Simulation summary

hydroxylated anatase TiO₂(001) at a terminal OH coverage of 4.7 nm⁻², Cl atom (in ClMoO2; bonded to Mo) of the adsorbed product of the step O-H* + MoO2Cl2 → O-MoO2Cl* + HCl, θ = 0.78 nm⁻² | r2SCAN+rVV10 (remark: the real surface's full reconstruction is left out; the product may have lower forms) | internuclear distance of the chlorine-molybdenum bond: 2.25 Å | height above the topmost non-hydrogen atom of the adsorbate-free surface: 2.8 Å
Si(110), with one H on each top Si atom, Cl atom (in ClMoO2; bonded to Mo) of the adsorbed product of the step Si-H* + MoO2Cl2 → Si-MoO2Cl* + HCl, coverage 0.80 per nm² | r2SCAN+rVV10 (remark: the product may have lower forms) | internuclear distance of the chlorine-molybdenum bond: 2.26 Å | height above the topmost non-hydrogen atom of the adsorbate-free surface: 3.7 Å
clean Cu(111), Cl atom (bonded to Mo, and to Cu of the surface; one of 2 alike) of intact adsorbed MoOCl4, θ = 1.14 nm⁻² | r2SCAN+rVV10 (remark: at best metastable, as a reacted form is lower) | internuclear distance of the chlorine-molybdenum bond: 2.41 Å | Cl(adsorbate)-Cu(surface) bond distance: 2.35 Å | height above the topmost non-hydrogen atom of the adsorbate-free surface: 2.4 Å
hydroxyl-covered monoclinic ZrO₂(-111) with a bridging OH density of 4.5 × 10¹⁴ cm⁻², Cl atom (in ClMoO2; bonded to Mo) of the adsorbed product of the step O-H* + MoO2Cl2 → O-MoO2Cl* + HCl, θ = 0.75 nm⁻² | r2SCAN+rVV10 (remark: the product may have lower forms) | internuclear distance of the chlorine-molybdenum bond: 2.28 Å | height above the topmost non-hydrogen atom of the adsorbate-free surface: 3.2 Å
clean (010)-oriented NiSi surface (Pnma convention, b shorter than a and c), Cl atom (bonded to Mo) of intact adsorbed MoOCl4, θ = 0.89 nm⁻² | r2SCAN+rVV10 (remark: the thin slab distorts; the surface is metastable, as it has a lower form; at best metastable, as a reacted form is lower) | internuclear distance of the chlorine-molybdenum bond: 2.31 Å | height above the topmost non-hydrogen atom of the adsorbate-free surface: 4.3 Å
clean Al(111), Cl atom (in Cl4Mo; bonded to Mo; one of 2 alike) of the adsorbed product of the step MoCl5 → MoCl4* + Cl*, θ = 0.91 nm⁻² | r2SCAN+rVV10 (remark: the product may have lower forms) | internuclear distance of the chlorine-molybdenum bond: 2.42 Å | height above the topmost non-hydrogen atom of the adsorbate-free surface: 2.6 Å
Mo(110)-(2×1) with 0.5 ML of O in threefold hollow sites, Cl atom (in Cl4Mo; bonded to Mo; one of 2 alike) of reacted MoCl5 (split into Cl4Mo (on Mo and O) and Cl (on Mo)), θ = 0.89 nm⁻² | r2SCAN+rVV10 (remark: other products may be lower) | internuclear distance of the chlorine-molybdenum bond: 2.28 Å | height above the topmost non-hydrogen atom of the adsorbate-free surface: 3.2 Å
Si0.5Ge0.5(100), with OH on each dimer's Si and H on its Ge, on alternate sides of the row, Cl atom (bonded to Mo; one of 2 alike) of intact adsorbed MoO2Cl2, coverage 0.82 per nm² | r2SCAN+rVV10 (remark: one random arrangement of the alloy; at best metastable, as a reacted form is lower) | internuclear distance of the chlorine-molybdenum bond: 2.29 Å | height above the topmost non-hydrogen atom of the adsorbate-free surface: 2.1 Å
MgO(111) after surface hydroxylation, with 13.1 OH/nm² in bridging positions, Cl atom (in ClMoO2; bonded to Mo; accepting an H bond from O) of the adsorbed product of the step O-H* + MoO2Cl2 → O-MoO2Cl* + HCl, θ = 1.09 nm⁻² | r2SCAN+rVV10 (remark: the product may have lower forms) | internuclear distance of the chlorine-molybdenum bond: 2.44 Å | length of the hydrogen bond accepted from oxygen, measured between H and the acceptor: 2.41 Å | height above the topmost non-hydrogen atom of the adsorbate-free surface: 2.7 Å
clean AlN(10-10) slab, Cl atom (bonded to Mo) of intact adsorbed MoO2Cl2, θ = 1.08 nm⁻² | r2SCAN+rVV10 (remark: partly dissociated, with a bond stretched by over 18%; at best metastable, as a reacted form is lower) | internuclear distance of the chlorine-molybdenum bond: 2.27 Å | height above the topmost non-hydrogen atom of the adsorbate-free surface: 3.4 Å